Computed values

DFT-r2SCAN run on CdHg3Zn4Se8 (space group No. 156) finished: V/N = 25.9 Å³ per atom
DFT-r2SCAN run on Ti4PbSn (space group No. 187) finished: V/N = 18.6 Å³ per atom
r²SCAN+rVV10 run on Sr2Mo2NO5 (space group No. 123) finished: V/N = 12.4 Å³ per atom
HSE06+D3 run on C6H6AlIO2 (space group P-1), at 2 GPa finished: V/N = 11.0 Å³ per atom